{"formula": "Cmcm BaPd(010) on P-4m2 InGaAs2(100) [zincblende (110)]", "xc": "r²SCAN+rVV10", "remark": "this method failed a lab check: work of separation", "ideal work of separation [J m⁻²]": 1.03}
{"formula": "film of tetragonal Zr2Ni(211) on cubic Laves phase MgCu2(110)", "xc": "r²SCAN+rVV10", "ideal work of separation [J m⁻²]": 3.24, "shortest nearest-neighbor distance across the interface [angstrom]": 2.30, "Φ(film) − Φ(substrate) [eV]": -0.202}
{"formula": "Im-3m Ta(110) on R-3m Bi3Se4(0001)", "xc": "r²SCAN+rVV10", "ideal work of separation [J m⁻²]": 3.39, "shortest nearest-neighbor distance across the interface [angstrom]": 2.52, "Φ(film) − Φ(substrate) [eV]": 0.187}
{"formula": "film of cubic MgAg(110) on tetragonal CsAgO(110)", "xc": "r²SCAN+rVV10", "remark": "this method failed a lab check: work of separation", "ideal work of separation [J m⁻²]": 0.659}
{"formula": "film of tetragonal CuAlSe2(110) on cubic Si(100), lattice match 3", "xc": "r²SCAN+rVV10", "ideal work of separation [J m⁻²]": 1.03, "shortest nearest-neighbor distance across the interface [angstrom]": 2.25, "interfacial dipole energy [eV]": -0.134}
{"formula": "Cmcm V2B3(111) on Fm-3m Cu(111), fit 3", "xc": "r²SCAN+rVV10", "ideal work of separation [J m⁻²]": 3.40, "shortest nearest-neighbor distance across the interface [angstrom]": 2.05, "Φ(film) − Φ(substrate) [eV]": -0.126}
{"formula": "P21 HfZrO4(001) [ferroelectric hafnia (100)] on Fm-3m MnS(100)", "xc": "r²SCAN+rVV10", "ideal work of separation [J m⁻²]": 1.56, "shortest nearest-neighbor distance across the interface [angstrom]": 2.03, "interfacial dipole energy [eV]": 0.485}
{"formula": "Pm-3m ZrIr3(110) on Cmce P(010)", "xc": "r²SCAN+rVV10", "remark": "this method failed a lab check: work of separation", "ideal work of separation [J m⁻²]": 4.40}
{"formula": "R-3m RbNdS2(10-14) on P4mm BaTiO3(210)", "xc": "r²SCAN+rVV10", "ideal work of separation [J m⁻²]": 1.26, "shortest nearest-neighbor distance across the interface [angstrom]": 2.41, "interfacial dipole energy [eV]": -0.237}
{"formula": "film of orthorhombic Y4C5(010) on orthorhombic TiP2S6(110)", "xc": "r²SCAN+rVV10", "remark": "this method failed a lab check: work of separation", "ideal work of separation [J m⁻²]": 2.05}
{"formula": "film of rhombohedral RbTbS2(10-14) on rhombohedral AlF3(11-20)", "xc": "r²SCAN+rVV10", "ideal work of separation [J m⁻²]": 0.612, "shortest nearest-neighbor distance across the interface [angstrom]": 2.35, "interfacial dipole energy [eV]": -2.44}
{"formula": "film of body-centered cubic Li(100) on cubic LaRh2(100)", "xc": "r²SCAN+rVV10", "ideal work of separation [J m⁻²]": 2.14, "shortest nearest-neighbor distance across the interface [angstrom]": 2.39, "Φ(film) − Φ(substrate) [eV]": -0.864}
{"formula": "film of 3C-Ag(100) on hexagonal GdInO3(10-10)", "xc": "r²SCAN+rVV10", "remark": "this method failed a lab check: work of separation", "ideal work of separation [J m⁻²]": 1.01}
{"formula": "film of tetragonal Sr2Nb5O9(001) on orthorhombic PtSi(011)", "xc": "r²SCAN+rVV10", "ideal work of separation [J m⁻²]": 1.44, "shortest nearest-neighbor distance across the interface [angstrom]": 1.68, "Φ(film) − Φ(substrate) [eV]": -3.19}
{"formula": "Fm-3m NdS(100) on Cmcm CrB(010)", "xc": "r²SCAN+rVV10", "ideal work of separation [J m⁻²]": 2.06, "shortest nearest-neighbor distance across the interface [angstrom]": 2.77, "Φ(film) − Φ(substrate) [eV]": -2.58}
{"formula": "film of monoclinic As2Te3(100) on cubic NaCl(100)", "xc": "r²SCAN+rVV10", "ideal work of separation [J m⁻²]": 0.170, "shortest nearest-neighbor distance across the interface [angstrom]": 3.18, "interfacial dipole energy [eV]": 0.00593}
{"formula": "film of cubic V3Sb(110) on rhombohedral PdCoO2(0001)", "xc": "r²SCAN+rVV10", "ideal work of separation [J m⁻²]": 6.03, "shortest nearest-neighbor distance across the interface [angstrom]": 2.33, "Φ(film) − Φ(substrate) [eV]": -0.678}
{"formula": "film of cubic SrMg(100) on rhombohedral LaCuO2(01-12)", "xc": "r²SCAN+rVV10", "remark": "this method failed a lab check: work of separation", "ideal work of separation [J m⁻²]": 0.946}
{"formula": "film of orthorhombic Pb2OClF(001) on TiO2(110) [P4_2/mnm]", "xc": "r²SCAN+rVV10", "ideal work of separation [J m⁻²]": 0.728, "shortest nearest-neighbor distance across the interface [angstrom]": 2.01, "interfacial dipole energy [eV]": -0.869}
{"formula": "film of hexagonal InGaO3(0001) on cuprite Cu2O(111)", "xc": "r²SCAN+rVV10", "ideal work of separation [J m⁻²]": 1.25, "shortest nearest-neighbor distance across the interface [angstrom]": 1.84, "interfacial dipole energy [eV]": -0.400}
{"formula": "film of cubic CoSi(100) on orthorhombic GeAsSe(001)", "xc": "r²SCAN+rVV10", "remark": "this method failed a lab check: work of separation", "ideal work of separation [J m⁻²]": 0.769}
{"formula": "P6/mmm ZrB2(10-11) on F-43m TaRuSb(110)", "xc": "r²SCAN+rVV10", "remark": "this method failed a lab check: work of separation", "ideal work of separation [J m⁻²]": 3.15}
{"formula": "film of tetragonal MnF2(100) on wolframite-type InNbO4(010)", "xc": "r²SCAN+rVV10", "ideal work of separation [J m⁻²]": 0.891, "shortest nearest-neighbor distance across the interface [angstrom]": 2.07, "interfacial dipole energy [eV]": 0.958}
{"formula": "film of trigonal BeF2(10-10) on tetragonal Ba4As2O(101)", "xc": "r²SCAN+rVV10", "ideal work of separation [J m⁻²]": 1.19, "shortest nearest-neighbor distance across the interface [angstrom]": 1.51, "interfacial dipole energy [eV]": 1.89}